| formula | system | functional | Hirshfeld partial charge on silver [e] | Hirshfeld (stockholder) charge on the trifluorophosphane ligand [e] |
|---|---|---|---|---|
| gaseous Ag(PF3)⁻ | singlet, anion of: (trifluorophosphine)silver | ωB97X-D3(BJ) | -0.68 | -0.32 |